We ran PET-MAD-S 1.6 (machine-learned potential) on Cs2Na2HgSb2 in R-3m and found that its C11 is 19.79 GPa, its C12 is 5.65 GPa, its C13 is 5.90 GPa, its C33 is 30.98 GPa and its C44 is -4.91 GPa.

When Rh2MgCa2 in Immm, No. 71 is calculated with BEEF-vdW, the mean density of states in a window of roughly ±0.2 eV centred on EF is 0.468 states/eV per atom.

We ran r2SCAN+rVV10 on AgNi4Ca2Sb3 in P-4m2, No. 115 and found that its mean density of states in a window of roughly ±0.2 eV centred on EF is 0.509 states/eV per atom.

We ran LDA on FeAu in R-3m (remark: doubtful: it includes the strain energy of another functional's geometry) and found that its energy difference ΔE with respect to the P4/mmm phase is 76.49 meV per atom.

When dry ice (carbon dioxide) (under uniaxial strain of +3% in the [110] direction) is calculated with r2SCAN+rVV10, the calculated band gap Eg is 7.32 eV.

When RuHfGe in Pnma, No. 62 (biaxially strained by +0.5% in the (100) plane) is calculated with HSE06, the mean density of states in a window of roughly ±0.4 eV centred on EF is 0.176 states/eV per atom.

When C5H8Se3 in C2/c is calculated with r2SCAN+D3(BJ), the CBM effective mass is 2.57 m₀.

When Y3ZrO in Pm-3m is calculated with AM05, the mean density of states in a window of roughly ±0.2 eV centred on EF is 1.155 states/eV per atom.

We ran r2SCAN on Pt3IrW4 in Fmm2, No. 42 (under uniaxial strain of -0.8% in the [010] direction) and found that its mean density of states in a window of roughly ±0.2 eV centred on EF is 0.489 states/eV per atom, its strain energy is 1.781 meV per atom and its uniaxial stress (tension positive) is -4.654 GPa.

We ran HSE06 on Pt2Si3 in P63/mmc (at 12 GPa) and found that its mean density of states in a window of roughly ±0.2 eV centred on EF is 0.193 states/eV per atom.

When V2Ti3N4 in C2/m, No. 12 (at a pressure of 12 GPa) is calculated with PBEsol, the cell volume per atom is 9.4 Å^3/atom.

We ran PET-OMat-S (machine-learned potential) on CoFe4Hf in F-43m, No. 216 and found that its wavenumber of the lowest-lying optical phonon at the Brillouin zone centre (negative if imaginary) is 124.9 1/cm.

We ran HSE06 on LaMnOTe2 in C2/m and found that its net spin moment is 0.82 Bohr magnetons per atom.

We ran HSE06 on AuIrS4 in P2/m, No. 10 (biaxially strained by +2.25% in the (001) plane) and found that its calculated lowest direct band-gap energy E_dir is 1.674 eV, its reciprocal of the direction-averaged inverse hole effective mass is 0.759 m₀, its strain energy is 12.15 meV per atom and its mean in-plane stress (negative in compression) is 4.422 GPa.

When Hg2Cd4SeSTe4 in C222, No. 21 (biaxially strained by +0.5% in the (001) plane) is calculated with r2SCAN, the strain energy is 0.162 meV per atom and the mean in-plane stress (negative in compression) is 0.202 GPa.

When Mo2BaO4 in Imma, No. 74 is calculated with SCAN+rVV10, the formation energy from the elements is -2.12 eV per atom.

We ran r2SCAN on SnIr7 in Fm-3m, No. 225 and found that its mean density of states in a window of roughly ±0.2 eV centred on EF is 0.743 states/eV per atom, its G_VRH is 177.2 GPa, its polycrystalline Young's modulus (Hill) is 450.9 GPa, its C11 is 520.4 GPa, its C12 is 235.1 GPa and its C44 is 204.8 GPa.

We ran PET-OMat-S (machine-learned potential) on Fe3Pt4Co in I4/mmm, No. 139 (remark: not the ground state) and found that its formation energy from the elements is -0.21 eV per atom.

When YbLiSe2 in R-3m, No. 166 is calculated with WC, the calculated band gap Eg is 0.00 eV.

When ordered WS0.75Se1.25 in Pm, No. 6 is calculated with GFN1-xTB (tight binding) (remark: doubtful: it relaxed to a cell whose proportions differ from the given one's by over 8%), the calculated band gap Eg is 1.45 eV.

When Rh2CrS4 in Fd-3m, No. 227 is calculated with PBEsol, the net spin moment is 0.00 Bohr magnetons per atom.

When AlTlHg2Cl4 in Cm, No. 8 is calculated with HSE06, the calculated band gap Eg is 1.68 eV.

When TaPb2ScO6 in I4/m, No. 87 (at a pressure of 6 GPa) is calculated with r2SCAN, the calculated lowest direct band-gap energy E_dir is 2.874 eV.

When Fe3N in P6322 (spins parallel) is calculated with r2SCAN, the net spin moment is 1.85 Bohr magnetons per atom. In the lab, Fe3N (P6322) shows a saturation moment per atom of 1.51 μB (average per Fe atom).